First-principles data

Within r²SCAN, ordered Sr0.5Ca0.5La in R3m is found to have an absorption of a small sphere in water (400 to 700 nm) of 28 μm²/μm³ and an absorption of a small sphere in water (700 to 1350 nm) of 5.9 μm²/μm³.
Within r2SCAN+rVV10, Sr2Sn2Bi in Cmmm is found to have an absorption of a small sphere in water (400 to 700 nm) of 11 μm²/μm³ and an absorption of a small sphere in water (700 to 1350 nm) of 8.1 μm²/μm³.
Within r²SCAN, Pd4Cu5As in C2/m is found to have an absorption of a small sphere in water (400 to 700 nm) of 20 μm²/μm³ and an absorption of a small sphere in water (700 to 1350 nm) of 4.5 μm²/μm³.
ErCuP2 in Pnma was studied in r²SCAN, where its absorption of a small sphere in water (400 to 700 nm) equals 10 μm²/μm³ and its absorption of a small sphere in water (700 to 1350 nm) equals 4.4 μm²/μm³.
BaSn5 in P6/mmm was studied in r²SCAN, where its absorption of a small sphere in water (400 to 700 nm) equals 8.9 μm²/μm³ and its absorption of a small sphere in water (700 to 1350 nm) equals 2.7 μm²/μm³.
CaLa4Y3Te8 in R-3m was studied in r2SCAN+rVV10, where its absorption of a small sphere in water (400 to 700 nm) equals 18 μm²/μm³ and its absorption of a small sphere in water (700 to 1350 nm) equals 24 μm²/μm³.
Y2Pt9In in P4/mmm was studied in r²SCAN, where its absorption of a small sphere in water (400 to 700 nm) equals 10 μm²/μm³ and its absorption of a small sphere in water (700 to 1350 nm) equals 5.2 μm²/μm³.
Sc4Cu2In5 in P2/m was studied in r²SCAN, where its absorption of a small sphere in water (400 to 700 nm) equals 17 μm²/μm³ and its absorption of a small sphere in water (700 to 1350 nm) equals 5.9 μm²/μm³.